Task: estimate the LDA result for an ultrathin sheet of FeCoO4 (biaxial in-plane strain ε = +2%).
Answer: vacuum work function 7.51 eV

Task: estimate the HSE06 result for an ultrathin sheet of Hf4S4Te3Se (constrained to the Ti4S4Te3Se lattice) (remark: doubtful: this k-mesh is coarse for a metal).
Answer: vacuum work function 4.52 eV

Task: estimate the LDA result for an ultrathin sheet of HfSnSe4 (uniaxial strain of +1% parallel to the shortest primitive vector).
Answer: vacuum work function 6.20 eV

Q: What does r2SCAN give for an ultrathin sheet of CuGaSeTe (remark: doubtful)?
A: The vacuum work function is 4.91 eV.

Task: estimate the PBE result for a sheet of MnFeTe2.
Answer: vacuum work function 4.33 eV

Task: estimate the PBEsol result for an ultrathin sheet of FeBr2.
Answer: vacuum work function 5.12 eV

Q: What does PBEsol give for an ultrathin sheet of VCrCl6 (biaxial in-plane strain ε = +0.75%)?
A: The vacuum work function is 5.81 eV.

Task: estimate the PBE result for an ultrathin sheet of MoSTe.
Answer: vacuum work function 4.41 eV

Q: What does PBEsol give for a sheet of Zn2FeO6 (remark: doubtful)?
A: The vacuum work function is 7.98 eV.

Task: estimate the LDA result for a sheet of MoTe2 (+6% uniaxial strain along a shortest lattice vector, other dimensions held).
Answer: vacuum work function 5.01 eV

Q: What does PBE give for an ultrathin sheet of ReSSe (remark: doubtful)?
A: The vacuum work function is 4.16 eV.

Q: What does WC give for an ultrathin sheet of Nb2S3Se (remark: doubtful)?
A: The vacuum work function is 6.12 eV.

Q: What does WC give for a sheet of NbSe2 (+2% uniaxial strain along a shortest lattice vector, other dimensions held)?
A: The vacuum work function is 5.66 eV.

Task: estimate the r2SCAN result for an ultrathin sheet of HfSeTe (remark: doubtful).
Answer: vacuum work function 4.74 eV

Task: estimate the PBE result for an ultrathin sheet of NbMoO4 (biaxial in-plane strain ε = +2.4%).
Answer: vacuum work function 7.71 eV

Q: What does PBEsol give for a sheet of ZrTiSe4?
A: The vacuum work function is 5.37 eV.

Q: What does PBEsol give for an ultrathin sheet of VSnSe4?
A: The vacuum work function is 5.42 eV.

Task: estimate the HSEsol result for a sheet of WSSe (remark: doubtful: the step to a band edge, which was taken from another method's bands, may not hold here).
Answer: vacuum work function 4.86 eV

Task: estimate the HSE06 result for an ultrathin sheet of Fe2S2Se (remark: not the ground state; doubtful: this k-mesh is coarse for a metal).
Answer: vacuum work function 5.60 eV

Task: estimate the PBE result for an ultrathin sheet of MoReS4 (biaxial in-plane strain ε = -1.6%).
Answer: vacuum work function 4.51 eV

Task: estimate the PBEsol result for an ultrathin sheet of TiSSe.
Answer: vacuum work function 5.45 eV

Q: What does PBEsol give for a sheet of CrTe2 (remark: not the ground state)?
A: The vacuum work function is 5.07 eV.

Task: estimate the PBEsol result for an ultrathin sheet of Co2AsI (remark: doubtful).
Answer: vacuum work function 4.44 eV

Task: estimate the HSE06 result for an ultrathin sheet of C (+0.5% in-plane uniaxial strain perpendicular to the shortest lattice vector) (remark: doubtful).
Answer: vacuum work function 4.32 eV

Q: What does LDA give for an ultrathin sheet of SnBiGaTe4 (remark: doubtful)?
A: The vacuum work function is 4.86 eV.

Q: What does PBEsol give for an ultrathin sheet of TaSTe (biaxial in-plane strain ε = +1%) (remark: doubtful)?
A: The vacuum work function is 4.20 eV.

Task: estimate the PBE+SOC result for an ultrathin sheet of TaWS2Se2 (+0.8% in-plane uniaxial strain perpendicular to the shortest lattice vector) (remark: doubtful).
Answer: vacuum work function 5.51 eV

Task: estimate the PBEsol result for an ultrathin sheet of FePS3 (remark: doubtful).
Answer: vacuum work function 4.91 eV

Q: What does PBE give for a sheet of V3Se4S2 (on the lattice of Sn3Se4S2)?
A: The vacuum work function is 5.56 eV.

Task: estimate the PBE result for an ultrathin sheet of WZrS3Se (remark: doubtful).
Answer: vacuum work function 5.87 eV

Q: What does LDA give for an ultrathin sheet of ZrTiSn2Te8?
A: The vacuum work function is 5.22 eV.

Task: estimate the PBEsol result for an ultrathin sheet of ZrTiS2Se2 (uniaxial strain of +0.5% parallel to the shortest primitive vector).
Answer: vacuum work function 5.45 eV